[DFT-LDA] monoclinic AsCl₂PTi₂ (Pm, No. 6), sheet, layer number N = 1 (remark: doubtful): electron affinity = 4.73 eV